low-density a-InGaZnO4 (ρ = 5.53 g/cm³), O atom (bonded to 1 Ga and 2 Zn; 3.81 Å from the defect) at an O vacancy (charge 0; the missing O was bonded to 1 In, 2 Ga and 1 Zn; nearest metals Zn at 1.5 Å, Ga at 1.7 Å, Ga at 2.3 Å, In at 2.4 Å and Ga at 3.7 Å) | HSE06 on r2SCAN geometries (remark: such values missed their lab check; a learned potential made the glass; the sign means little, as η is near 1) | ¹⁷O C_Q -3.94 MHz